DFT results

Compound & Symmetry & System & Theory & Remark & Result \\
\hline
Ca$_{3}$WO$_{6}$ & R$\bar{3}$ & - & r²SCAN & - & electron polaron mass 5.7 m_e \\
HfTiO$_{4}$ & P$\bar{1}$ & Ti-site Al, growth conditions giving the lowest defect formation energy & r2SCAN with HSE06 band edges & further charges may be stable & formation energy with Fermi level in mid gap 0.58 eV \\
Mn4P2Y & P4_2/mnm & - & r²SCAN & - & energy above hull 25 meV/atom \\
monoclinic RbTaO$_{3}$ & - & Ta-site W, Wyckoff position 4i (0.26, 0, 0.7), at the chemical potential limit that most favours the defect & r2SCAN with HSE06 band edges & - & formation energy with Fermi level in mid gap -0.45 eV \\
Y$_{10}$Si$_{3}$Sb$_{3}$ & P$\bar{6}$2m & - & r²SCAN & - & electrons outside the atoms per formula unit 0.46 \\
Cs$_{2}$K$_{2}$HgAs$_{2}$ & R$\bar{3}$m & - & r2SCAN+rVV10 & - & field gradient Vzz (Cs) 0.02 ×10²¹ V/m²; quadrupole coupling size (Cs) 0.0017 MHz; highest NQR line (Cs) 0.0004 MHz \\
PdAuTe4 & P2/m & - & r2SCAN+rVV10 & - & field gradient's asymmetry (Pd) 0.21; field gradient Vzz (Au) 21.0 ×10²¹ V/m²; field gradient's asymmetry (Au) 0.34 \\
YOsGeSi & P2$_{1}$/m & - & r²SCAN & - & field gradient Vzz (Os) -13.2 ×10²¹ V/m²; field gradient's asymmetry (Os) 0.32; quadrupole coupling size (Os) 274 MHz; highest NQR line (Os) 139 MHz \\
MnFe$_{6}$P$_{4}$ & P$\bar{6}$m2 & - & r2SCAN+SOC & - & magnetic anisotropy constant 0.84 MJ/m³; magnetic anisotropy energy 0.094 meV per magnetic atom; magnetic anisotropy field 1.7 T; magnetic hardness parameter 0.84; bound on the energy product 294 kJ/m³ \\
YAuZnGa2 & I-4m2 & - & r²SCAN & - & field gradient Vzz (Au) -8.44 ×10²¹ V/m²; field gradient's asymmetry (Au) 0.00; quadrupole coupling size (Au) 112 MHz; highest NQR line (Au) 55.8 MHz \\
Ge$_{2}$TeSe & R$\bar{3}$m & n-type conduction & HSE06+SOC & - & Seebeck coefficient at 900 K (doping 1e+18 per cm³) -4 μV/K; Seebeck coefficient at 900 K (doping 1e+19 per cm³) -429 μV/K; Seebeck coefficient at 900 K (doping 1e+20 per cm³) -355 μV/K; Seebeck coefficient at 900 K (doping 1e+21 per cm³) -195 μV/K \\
Mn$_{2}$Ni$_{5}$Al & Fmmm & - & r2SCAN+SOC & - & magnetic anisotropy constant 0.16 MJ/m³; magnetic anisotropy energy 0.031 meV per magnetic atom \\
AlCl3 & C2/m, #12 & - & r2SCAN+rVV10 & - & rms displacement at 298 K (Al, a) 0.098 Å; rms displacement at 298 K (Al, b) 0.096 Å; rms displacement at 298 K (Al, c) 0.127 Å; rms displacement at 298 K (Cl, a) 0.111 Å; rms displacement at 298 K (Cl, b) 0.110 Å; rms displacement at 298 K (Cl, c) 0.129 Å \\
Mn$_{2}$Pd$_{2}$Pt & Immm & - & r²SCAN & - & field gradient Vzz (Pt) 12.8 ×10²¹ V/m²; field gradient's asymmetry (Pt) 0.63 \\
Ca$_{5}$NbN$_{4}$F$_{2}$ & Amm2 & - & r²SCAN & - & volume 16.1 Å³ per atom \\
P4/nmm ZrS(001) on I41md NbAs(001) & - & - & r2SCAN+rVV10 & the work of separation and contact potential missed their lab checks & work of separation 1.51 J/m²; contact potential -0.99 eV \\